When Mg2TaWO6 [R3, No. 146] is calculated with r2SCAN+U, the stiffness matrix element C11 is 305 GPa, the stiffness matrix element C12 is 136 GPa, the stiffness matrix element C13 is 132 GPa, the stiffness matrix element C33 is 267 GPa, the stiffness matrix element C44 is 107 GPa and the stiffness matrix element C14 is -11.9 GPa.
When C5H14Cl4N3Sb [P-1, No. 2] is calculated with r2SCAN+rVV10, the stiffness matrix element C44 is 5.1 GPa, the stiffness matrix element C55 is 5.8 GPa, the stiffness matrix element C66 is 4.6 GPa, the stiffness matrix element C14 is 2.3 GPa, the stiffness matrix element C15 is -0.9 GPa and the stiffness matrix element C16 is -0.4 GPa.
When C24H38Cu4I6N4O4 [P-1, No. 2] is calculated with r2SCAN+rVV10, the stiffness matrix element C44 is 8.7 GPa, the stiffness matrix element C55 is 5.5 GPa, the stiffness matrix element C66 is 10.3 GPa, the stiffness matrix element C14 is 0.5 GPa, the stiffness matrix element C15 is 0.3 GPa and the stiffness matrix element C16 is -4.4 GPa.
When Sr2Rh3PtSn4 [P-4m2] is calculated with r²SCAN (remark: elastically unstable), the stiffness matrix element C11 is 131 GPa, the stiffness matrix element C12 is 64.4 GPa, the stiffness matrix element C13 is 93.3 GPa, the stiffness matrix element C33 is 124 GPa, the stiffness matrix element C44 is 13.4 GPa and the stiffness matrix element C66 is -1.3 GPa.
We ran r2SCAN+rVV10 on Hg3SeS2 [Cmc2_1, No. 36] and found that its stiffness matrix element C11 is 76.7 GPa, its stiffness matrix element C12 is 52.1 GPa, its stiffness matrix element C13 is 44.9 GPa, its stiffness matrix element C22 is 75.2 GPa, its stiffness matrix element C23 is 45.1 GPa and its stiffness matrix element C33 is 88.4 GPa.
When Te3Se [C2/m] is calculated with r2SCAN+rVV10, the stiffness matrix element C11 is 49.7 GPa, the stiffness matrix element C12 is 41.7 GPa, the stiffness matrix element C13 is 39.7 GPa, the stiffness matrix element C22 is 89.0 GPa, the stiffness matrix element C23 is 71.8 GPa and the stiffness matrix element C33 is 71.8 GPa.
We ran r²SCAN on Sr2Rh3PtGe4 [P-4m2, No. 115] and found that its stiffness matrix element C11 is 146 GPa, its stiffness matrix element C12 is 87.9 GPa, its stiffness matrix element C13 is 102 GPa, its stiffness matrix element C33 is 148 GPa, its stiffness matrix element C44 is 50.3 GPa and its stiffness matrix element C66 is 9.3 GPa.
We ran r²SCAN on HfMn4In [F-43m] and found that its stiffness matrix element C11 is 133 GPa, its stiffness matrix element C12 is 27.7 GPa and its stiffness matrix element C44 is 76.7 GPa.
We ran r²SCAN on Mg2(SeO3)F2 [Pnma, No. 62] and found that its stiffness matrix element C11 is 148 GPa, its stiffness matrix element C12 is 42.4 GPa, its stiffness matrix element C13 is 41.0 GPa, its stiffness matrix element C22 is 196 GPa, its stiffness matrix element C23 is 42.9 GPa and its stiffness matrix element C33 is 119 GPa.
When Co2CrV3(PO4)6 [P1, No. 1] is calculated with r2SCAN+U, the stiffness matrix element C45 is -13.5 GPa, the stiffness matrix element C46 is 5.5 GPa and the stiffness matrix element C56 is 11.2 GPa.
When CdGaAsS [R3m] is calculated with r²SCAN, the stiffness matrix element C11 is 112 GPa, the stiffness matrix element C12 is 41.8 GPa, the stiffness matrix element C13 is 38.7 GPa, the stiffness matrix element C33 is 132 GPa, the stiffness matrix element C44 is 25.7 GPa and the stiffness matrix element C14 is -9.5 GPa.
When LaCrC [P4/nmm] is calculated with r2SCAN+rVV10 (remark: elastically unstable), the stiffness matrix element C11 is 154 GPa, the stiffness matrix element C12 is 82.1 GPa, the stiffness matrix element C13 is 27.7 GPa, the stiffness matrix element C33 is 114 GPa, the stiffness matrix element C44 is -12.4 GPa and the stiffness matrix element C66 is 73.7 GPa.